Task: estimate the SevenNet-l3i5 (machine-learned potential) result for the Fe-Ir-Pd-Ni compound Fe3Ir2PdNi6 in Pmm2 (-1.2% (001) biaxial strain).
Answer: V/N 12 Å³/atom

Q: What does DFT-PBEsol give for scandium indium tungsten oxide (Sc3In3WO12) in R3?
A: The hole conductivity effective mass (directional harmonic mean) is 1.839 m0.